Computed values

When MnCr5N3 (space group Cm, no. 8) (double counting: following, bands: pbesol, kelvin: 600) is calculated with PBEsol+DMFT at 600 K, the magnetic-ion contribution to the states at the poorer edge of the DMFT gap (0 if there is no gap or a wide band sets it) is 0.00 %.